With r²SCAN+rVV10, we obtain for InGaSb2(001) [P-4m2] [zincblende (100)] with an YSi2(001) [I41/amd] overlayer (remark: this method failed a lab check: work of separation) a work of separation per unit area of 0.832 J/m2.